Simulation summary

According to PBE, LuAlO3 in R3c has a computed least direct gap of 5.05 eV.
At the r²SCAN level, MgAl3SiAs5 in C2221, No. 20 shows a formation energy of -0.53 eV per atom.